Compound & Symmetry & System & Method & γ_surf [J/m²] \\
\hline
intermetallic GdRuGa3 & Pm-3m & (110) surface plane & r²SCAN+rVV10 & 1.68 \\
Cd3Te2S & P3m1 & (10-10) surface plane & r²SCAN & 0.37 \\
CoSb2O4 & P4_2/mbc & (100) surface plane & r²SCAN & 0.43 \\
five-layer Aurivillius Ti5Bi4Sr2O18 & Aea2 & (111) surface plane & r²SCAN & 0.95 \\
titanium vanadium germanide (TiV6Ge) & Pm-3 & (321) surface plane & r²SCAN & 2.53 \\
Li2SiSe3 & Cmc21 & (310) surface & r²SCAN+D4 & 0.42 \\
sodium copper phosphide (Na2CuP) & Cmcm & (100) surface plane & r²SCAN+rVV10 & 0.54 \\
strontium zirconium oxide (Sr6ZrO8) & Fm-3m & (100) surface plane & r²SCAN & 0.66 \\